First-principles data

With r²SCAN, we obtain for Sc4Ni2In5 (space group P2/m) a V/N of 20 Å³/atom.